Simulation summary

[PBE] ErFe4B4 in P4_2/nmc, no. 137 (remark: 4f levels left out): computed gap between occupied and unoccupied bands at the sampled k-points (may overestimate the band gap, reported as 0 below 0.1 eV) = 0.00 eV
[PBE+U] Cs4K2Mn2O7 in P21/c: computed gap between occupied and unoccupied bands at the sampled k-points (may overestimate the band gap, reported as 0 below 0.1 eV) = 0.00 eV
[PBE+U] Gd2Cd6Si3 in P-62m, no. 189: computed gap between occupied and unoccupied bands at the sampled k-points (may overestimate the band gap, reported as 0 below 0.1 eV) = 0.00 eV
[PBE+U] La2CoGaO6 in R-3, no. 148: computed gap between occupied and unoccupied bands at the sampled k-points (may overestimate the band gap, reported as 0 below 0.1 eV) = 1.94 eV
[PBE+U] Ba4Cr6WO16 in Fmm2: computed gap between occupied and unoccupied bands at the sampled k-points (may overestimate the band gap, reported as 0 below 0.1 eV) = 1.35 eV
[r²SCAN] Ba2Ni2VF12 in P-1, no. 2: computed gap between occupied and unoccupied bands at the sampled k-points (may overestimate the band gap, reported as 0 below 0.1 eV) = 0.66 eV
[PBE] ErMn10P2 in Immm, no. 71 (remark: 4f levels left out): computed gap between occupied and unoccupied bands at the sampled k-points (may overestimate the band gap, reported as 0 below 0.1 eV) = 0.00 eV
[PBE+U] Rb3Co2F7 in Fmm2, no. 42: computed gap between occupied and unoccupied bands at the sampled k-points (may overestimate the band gap, reported as 0 below 0.1 eV) = 3.06 eV
[r²SCAN] SrV2GeO6 in Cc, no. 9: computed gap between occupied and unoccupied bands at the sampled k-points (may overestimate the band gap, reported as 0 below 0.1 eV) = 0.32 eV
[PBE+U] GdCo2Sn4 in Pnma: computed gap between occupied and unoccupied bands at the sampled k-points (may overestimate the band gap, reported as 0 below 0.1 eV) = 0.00 eV
[PBE+U] CsV3F10 in Pmma, no. 51: computed gap between occupied and unoccupied bands at the sampled k-points (may overestimate the band gap, reported as 0 below 0.1 eV) = 2.23 eV
[r²SCAN] Li3V4FeO12 in C2: computed gap between occupied and unoccupied bands at the sampled k-points (may overestimate the band gap, reported as 0 below 0.1 eV) = 0.45 eV